Calculated properties

| compound | space group | functional | result |
|---|---|---|---|
| HgGaAlSe3Te | P1 | PBEsol | G_VRH 18.99 GPa; Young's modulus (Voigt–Reuss–Hill average) 48.16 GPa; Voigt-Reuss-Hill Poisson ratio ν_VRH 0.268; polycrystalline P-wave velocity 3.211 km/s; v_t (polycrystal) 1.807 km/s |
| Pt10InPb | Pmmm | PET-MAD-S 1.6 (machine-learned potential) | G_VRH 42.63 GPa; Young's modulus (Voigt–Reuss–Hill average) 118.7 GPa; Voigt-Reuss-Hill Poisson ratio ν_VRH 0.393; polycrystalline P-wave velocity 3.533 km/s; v_t (polycrystal) 1.486 km/s; elastic-constant Debye temperature T_D 197.4 K |
| GaGeS3 | P-31m | PET-OMAD-S+D3(BJ) (machine-learned potential) | G_VRH 17.71 GPa; Young's modulus (Voigt–Reuss–Hill average) 46.60 GPa; C11 148.8 GPa; C12 43.31 GPa; C13 13.15 GPa; C33 36.90 GPa |
| AsGa3InSb3 | Amm2 | MACE-MPA-0 (machine-learned potential) | G_VRH 23.90 GPa; Young's modulus (Voigt–Reuss–Hill average) 61.37 GPa; Voigt-Reuss-Hill Poisson ratio ν_VRH 0.284; empirically predicted hardness H_V 3.609 GPa; polycrystalline P-wave velocity 3.856 km/s; v_t (polycrystal) 2.118 km/s |